Compound	Case	Method	Remark	Distance between the attacked Mg and the leaving O [Å]	Distance from the molecule-derived attacking H to the attacked Mg site [Å]	Distance between the attacking H of the molecule and the transferred H [Å]	Distance of the transferred hydrogen atom from the leaving oxygen atom [Å]
a-MgSiO$_{3}$	reaction Mg-O + H2 → Mg-H + H-O of one molecule with one Mg-O bond, at one 1.99 Å bond picked as typical, with the attacked Mg bonded to 5 O, and the leaving O to 1 Si and 2 Mg at angles of 121° and 145° to the bond, in the product	r²SCAN+rVV10	a learned potential made the glass; other bonds change too; the attacked bond doesn't fully break	2.02	1.99	3.31	1.01